Simulation summary

Within HSE06, an N vacancy with added F near the interface of Si₃N₄ on the polar faces of Al₀.₂₅Ga₀.₇₅N (interface 1, a-Si₃N₄ on the metal face of Al₀.₂₅Ga₀.₇₅N(0001), 1.2 Å into the Si₃N₄) (remark: one site in one model) is found to have a net spin moment, q = +2 of 0.00 μB, a nearest-neighbor distance of the F atom, to Si, charge state +2 of 1.674 Å and an IAO charge of the F atom, charge state +2 of -0.47 e. interstitial O near the interface of amorphous Al2O3 on amorphous InGaZnO4 (0.5 Å into the amorphous InGaZnO4 from interface 2, bonded to 1 O + 1 Zn at charge +2, bonded to 1 Al + 2 In + 1 Zn at charge -2) was studied in HSE06 (remark: one site in one model; the glass itself may hold the carrier; not converged with the cell's size; this method missed its lab check; includes rebonding), where its offset ΔQ of the potential energy minima in the configuration coordinate diagram, +2/+1 equals 11.1 amu^½ Å. Within PBEsol, Mg on Ge's site in diamond-cubic Ge [Fd-3m] (at the measured lattice, charge -2, Td symmetry) (remark: the cell may be too small) is found to have a mean bond length d_Mg–Ge from the defect Mg to its 4 nearest Ge atoms (64-atom host supercell, 1×1×1 k-mesh) of 2.486 Å. gaseous C2F3 (name: trifluorovinyl radical) was studied in binary-encounter-Bethe (BEB) theory on G0W0 levels//ωB97X-D3(BJ) (remark: not checked against measurements), where its electron-impact TICS at 12 eV equals 0.0945 Å², its electron-impact TICS at 15 eV equals 0.411 Å², its electron-impact TICS at 20 eV equals 1.17 Å², its electron-impact TICS at 30 eV equals 3.16 Å², its electron-impact TICS at 50 eV equals 5.42 Å² and its electron-impact TICS at 70 eV equals 6.36 Å². An O atom (in C6H17HfN2O; bonded to H and Hf, and to La of the surface; accepting an H bond from O) of the adsorbed product of the step O-Hf(NEtMe)3* + H2O → O-Hf(NEtMe)2(OH)* + HNEtMe (earlier: Hf(NEtMe)4 binds at O-H and loses NEtMe as HNEtMe) on hydroxylated hexagonal La2O3(0001), with 10.0 OH per nm² (coverage 0.83 per nm²) was studied in r2SCAN ΔSCF on r2SCAN+rVV10 geometries (remark: not checked against measurements; one of several forms of this termination; the surface is metastable, as it has a lower form; the product may have lower forms; a little less sure, as it converged slowly), where its O 1s XPS peak shift in binding energy, referenced to O with 2 bonded H neighbours in H₂O vapour equals -5.01 eV and its final-state relaxation contribution to the O 1s chemical shift from oxygen bonded to 2 hydrogen atoms in the free H₂O molecule equals -3.19 eV. Within r2SCAN, a H interstitial defect (Hᵢ) in cubic BAs (charge +1, Cs symmetry, atom: the defect's H, with 1 B and 1 As as neighbours) is found to have an ωE (stiffest axis, all other atoms clamped) of 2292 1/cm and a second-highest vibrational wavenumber from the single-atom partial Hessian (all other atoms frozen) of 754 1/cm. Within r2SCAN, an O atom (bonded to 2 In and 1 Ga; 3.99 Å from the defect) at an O vacancy with one H 2.2 Å away (charge -1; as H on metal; the missing O was bonded to 2 In and 1 Zn; the metals nearest to the vacant site are Zn at 1.7 Å, In at 2.0 Å, In at 2.4 Å, Zn at 2.9 Å and Ga at 3.5 Å) in amorphous oxide with a metal composition of In:Ga:Zn = 2:1:2 (remark: not checked against measurements; a learned potential made the glass; metals trap two of the electrons, and in HSE06 such forms are almost never as stable as charge +1; without the cell's charged background, about 0.2 eV higher per unit of positive charge; with the core hole its sign may differ) is found to have an initial-state contribution to the O 1s binding energy shift from the average over O atoms in the defect-free film of -0.02 eV and an O 1s BE shift (initial state only, same atom, defective minus pristine) of 0.00 eV. the product complex of the gas-phase ligand exchange WO2Cl2 + Ga(CH3)3 → WO2(CH3)Cl + Ga(CH3)2Cl (singlet) was studied in PBE0-D3(BJ)//ωB97X-D3(BJ) (remark: not checked against measurements), where its enthalpy minus the summed enthalpies of the isolated reactants, all at 298 K equals -116.1 kJ/mol. Within PBEsol on r2SCAN geometries, Ga on W's site in W [Pm-3n] (the lowest of the inequivalent sites) (remark: not checked against measurements) is found to have a solution energy of Ga relative to bulk Ga of 0.49 eV. an H-containing O vacancy near the interface of Al₂O₃ on an As-terminated In₀.₅Ga₀.₅As(001) surface (2.8 Å inside the amorphous Al₂O₃ layer from interface 1, the top As-terminated (001) In₀.₅Ga₀.₅As face) was studied in r2SCAN (remark: one site in one model; not checked against measurements), where its E_bind of H (isolated-atom reference, positive = stable against loss of the atom), same charge 0 with and without the atom equals 1.80 eV, its binding energy of H in the p-type limit (EF at the In₀.₅Ga₀.₅As VBM, free-atom reference, positive if bound) equals 2.77 eV, its BE w.r.t. free H atom (positive = bound, midgap EF in In₀.₅Ga₀.₅As) equals 2.68 eV and its binding energy relative to an isolated H atom with the Fermi level at the conduction band minimum of In₀.₅Ga₀.₅As (positive = bound) equals 2.58 eV. interstitial H in amorphous In-Ti oxide (In:Ti = 5:1) (Fermi level at the conduction band minimum, against ½H2) was studied in r2SCAN (remark: a learned potential made the glass; not checked against measurements; single trapped electrons weren't searched, and may be lower in hybrids), where its standard deviation of the formation energy over sites, charge state +1 equals 0.27 eV and its intersite standard deviation of the energy of formation at charge -1 (hydride centres only at charge -1) equals 0.29 eV. a cluster of 2 Pd atoms on a single layer of 1T-PtSe₂ was studied in r2SCAN+rVV10 (remark: this method missed its lab check; reactions weren't searched for, so a lower one may exist), where its ΔE (surface-bond-breaking vs lowest-energy intact configuration) equals -0.14 eV. polar orthorhombic (Pca21) HfO₂ with Al on 12.5% of the cation sites and compensating vacancies on 3.12% of the O sites ((111) film, -2% biaxial strain, Hf₂₈Al₄O₆₂ SQS cell, homogeneous polarization switching via Pbcm with O crossing the cation planes) was studied in HSE06 on r2SCAN+rVV10 geometries (remark: not checked against measurements; a more distorted form of the stress-free polar phase is lower), where its ferroelectric switching barrier equals 175.1 meV per formula unit. One He atom in amorphous SnO2 (at one cell's bottleneck, in a ring of 4 Sn and 4 O atoms, centred 1.56 Å from the nearest atom of the undisturbed glass, closest contacts He to O 1.96 Å and He to O 2.04 Å) was studied in r2SCAN+rVV10 (remark: a learned potential made the glass), where its hop distance over the barrier equals 6.9 Å, its max. net displacement of a matrix atom in the diffusion jump equals 0.2 Å, its saddle-point energy of that single hop relative to its higher-energy endpoint (lower-precision settings) equals 1.24 eV and its barrier height of that single hop above the lower of its two minima, at coarser numerical settings equals 1.28 eV. The recoil ejection of Hf from the surface of hydroxylated monoclinic HfO2(001), with 7.6 bridging OH per nm², then modified (OH replaced by F: 5.7 per nm²) (kick along the outward normal to the Hf atom, which has 4 Hf-O and 2 Hf-F bonds to the surface and lies 1.16 Å below the highest atom, 1.06 nm² cell at 0 K, one trajectory after a recoil of 21.52 eV, the departing fragment being the kicked atoms with any ligands that hung on them, less any that have broken away) was studied in r2SCAN molecular dynamics (remark: may be off, as the trajectory didn't conserve energy well), where its Δz of the departing fragment at 110.8 fs equals 3.53 Å, its Δz of the departing fragment at 136.04 fs equals 4.01 Å, its Δz of the departing fragment at 166 fs equals 4.50 Å, its Δz of the departing fragment at 191.5 fs equals 5.00 Å, its Δz of the departing fragment at 221.5 fs equals 5.51 Å and its Δz of the departing fragment at 253 fs equals 6.02 Å. the dissociation of adsorbed Mo(CO)₆ into adsorbed Mo(CO)₅ and CO on the Si-terminated Mo₅Si₃(110) surface was studied in RPBE//rev-vdW-DF2 (remark: the reactant is unbound in this method, so this means little), where its activation energy (Ea) relative to the adsorbed reactant state equals 1.47 eV. An O atom (bonded to 1 In and 2 Ga; 2.93 Å from the defect) at interstitial H (charge -1; as a hydroxyl; nearest metals In at 2.7 Å, In at 2.7 Å, In at 2.7 Å, In at 2.8 Å and Ga at 3.1 Å) in amorphous oxide with a metal composition of In:Ga:Zn = 3:1:1 was studied in r2SCAN (remark: such values missed their lab check; a learned potential made the glass; metals trap two of the electrons, and in HSE06 such forms are almost never as stable as charge +1; includes a lasting rearrangement of the glass), where its ¹⁷O QCC (C_Q) equals 5.04 MHz and its ηQ equals 0.69. Within HSE06 on r2SCAN+rVV10 geometries, Ba-Mo co-doped m-ZrO₂ (P21/c), 3.12 cat% Ba and 3.12 cat% Mo (cell and ions relaxed to zero stress, single Zr₃₀BaMoO₆₄ SQS cell) (remark: not checked against measurements) is found to have a total energy relative to the ferroelectric orthorhombic phase (Pca21) of -42.4 meV per formula unit. The As_Si + H_i defect complex in NiSi [Pnma, #62] (MnP prototype, 96-site supercell, pair distance 2.20 Å, 3 common host neighbours, H coordinated by 3 Ni and 1 Si) was studied in r2SCAN, where its V_rel(pair) − ΣV_rel(isolated defects) equals -0.2 Å³, its max. displacement of a matrix atom equals 0.10 Å, its Bader charge on As equals -0.10 e, its shortest As-Ni interatomic distance equals 2.31 Å, its off-center displacement of As equals 0.14 Å and its Bader charge on H equals -0.18 e. Within HSE06 on r2SCAN geometries, a Ga atom (bonded to 4 O and 1 H; to 4 O without the defect; 1.95 Å from the defect) at an O vacancy with one H 2.9 Å away (charge -1; as H on metal; the missing O was bonded to 3 In; the metals nearest to the vacant site are In at 1.9 Å, In at 1.9 Å, In at 2.0 Å, Zn at 2.9 Å and Ga at 3.5 Å) in a-InGaZnO₄ (cooling rate 3 K/ps) (remark: such values missed their lab check; a learned potential made the glass; metals trap two of the electrons, and in HSE06 such forms are almost never as stable as charge +1; includes a lasting rearrangement of the glass) is found to have a ⁷¹Ga NMR quadrupolar coupling parameter C_Q of 6.4 MHz. the reactant complex of the gas-phase protolysis WH2Cp2 + CH3C(O)OH → WH2(CH3C(O)O)Cp + CpH (singlet) was studied in ωB97X-D3(BJ), where its H-C bond distance (bond that forms during the reaction) equals 2.73 Å and its Mayer bond order of the H–C bond formed in the reaction equals 0.00. an adlayer of P(CH3)3 on Al/Cu-terminated θ-CuAl2(101) (1.41 nm² cell) was studied in RPBE//rev-vdW-DF2 (remark: not checked against measurements; the surface itself rearranges; at best metastable in rev-vdW-DF2; a forced packing, past saturation), where its E_ads per adsorbate at 4.3 nm⁻² (average, negative = bound) equals 0.83 eV. N₂ adsorbate on F-modified α-cristobalite SiO₂(101) (F: 4.9 nm⁻²) (molecular adsorbate, areal density 0.61 nm⁻²) was studied in r2SCAN+rVV10, where its net charge of the adsorbed species by Bader partitioning equals 0.00 e and its adsorbate-induced shift of the vacuum level equals -0.02 eV. Within r2SCAN + one-dimensional multiphonon theory with HSE06 coupling, a Fe interstitial defect (Feᵢ) in zincblende GaAs [F4̄3m, #216] (net magnetization 4 μB (q = +2), 3 μB (q = +1), metastable geometry for q = +1) (remark: from an extrapolated curve; such values missed their lab check badly, and real capture can be far faster) is found to have a σp (direct multiphonon, 300 K, q = +1) of 1.5e-16 cm².